DFT results

crystal & symmetry & system & functional & remark & result \\
\hline
TiSiC2 & P-4m2 & -2% uniaxial strain along [001] & PBEsol & - & ΔE vs. the undeformed cell 3.000 meV atom⁻¹; uniaxial normal stress (compression negative) -3.945 GPa \\
Cu2CdGeSe3Te & Cm & +1% uniaxial strain along [010] & LDA & - & ΔE vs. the undeformed cell 0.489 meV atom⁻¹; uniaxial normal stress (compression negative) 0.643 GPa \\
Cd4Hg2STe5 & P3m1 & ε_biax = +2% in the (0001) plane & Stillinger-Weber (force field) & - & ΔE vs. the undeformed cell 6.665 meV atom⁻¹; ⟨σ_∥⟩ (tension positive) 1.624 GPa \\
LiAuH2 & R-3m & +1.5% [0001] uniaxial strain & PET-MAD-S 1.6 (machine-learned potential) & - & ΔE vs. the undeformed cell 0.652 meV atom⁻¹; uniaxial normal stress (compression negative) 1.257 GPa \\
anatase-type zirconium(IV) oxide & - & ε_biax = +2.4% in the (110) plane & MS-B86bl & - & ΔE vs. the undeformed cell 8.570 meV atom⁻¹; ⟨σ_∥⟩ (tension positive) 4.082 GPa \\
Si5C3Ge2 & I-4m2 & ε_biax = -0.8% in the (001) plane & r2SCAN & doubtful & ΔE vs. the undeformed cell 0.834 meV atom⁻¹ \\
LiCuSc2Se4 & I-42m & +1.8% [100]/[001] shear strain & rev-vdW-DF2 & - & ΔE vs. the undeformed cell 0.302 meV atom⁻¹; shear stress τ 0.215 GPa \\
LuZnPO & R-3m & -0.8% [1-100] uniaxial strain & PBEsol & - & ΔE vs. the undeformed cell 0.508 meV atom⁻¹; uniaxial normal stress (compression negative) -1.320 GPa \\
Al2Se5 & C2/m & -2% [010] uniaxial strain & LDA & - & ΔE vs. the undeformed cell 2.906 meV atom⁻¹; uniaxial normal stress (compression negative) -1.988 GPa \\
CuIn2AsSe2 & I-4m2 & (001) biaxial strain, ε_∥ = +3%, ε_⊥ = 0 & PBEsol & - & ΔE vs. the undeformed cell 17.02 meV atom⁻¹; ⟨σ_∥⟩ (tension positive) 3.417 GPa \\
K2NiF4-type calcium orthosilicate & - & +0.8% [110] uniaxial strain & rigid-ion Morse (force field) & - & ΔE vs. the undeformed cell 0.553 meV atom⁻¹; uniaxial normal stress (compression negative) 1.969 GPa \\
ordered Si0.5Ge0.125Sn0.375 & Cmm2 & ε_biax = +4.5% in the (001) plane & PET-MAD-S 1.6 (machine-learned potential) & - & ΔE vs. the undeformed cell 31.02 meV atom⁻¹; ⟨σ_∥⟩ (tension positive) 4.159 GPa \\